Q: What does r²SCAN give for Pt2RhW (Pmmn)?
A: The C11 is 519 GPa, the C12 is 199 GPa, the C13 is 218 GPa, the C22 is 510 GPa, the C23 is 208 GPa and the C33 is 483 GPa.

Task: estimate the r2SCAN+rVV10 result for Br3Cd2I (C2/m).
Answer: average QTAIM charge of Cd 1.03 e, average QTAIM charge of I -0.41 e and average QTAIM charge of Br -0.55 e

Task: estimate the r²SCAN result for Ag2Au2Mg3 (C2/m).
Answer: worst-axis resistivity scaling figure of merit ρ_0 × λ 10.8 ×10⁻¹⁶ Ω m²

Task: estimate the r²SCAN result for Mg2Ni2Y3 (Cmmm).
Answer: net magnetization 0.00 Bohr magnetons per atom